DFT results

At the HSE level, the complex formed by substitutional Zn and substitutional Sb (Zn_Si–Sb_Si) in Si (charge 0, spin 1/2, about Cs symmetry, nucleus: Si with 4 Si at 2.35 to 2.36 Å, 3.79 Å from the atom with the most spin, mean of 2 alike, the lower in isotropic coupling's size of 2 such) (remark: probably depends on the cell's size; the isotropic part lacks core polarization) shows an isotropic HFCC of ²⁹Si of -4.88 MHz and an A_dip(²⁹Si) (A∥ = A_iso + 2A_dip) of -2.44 MHz.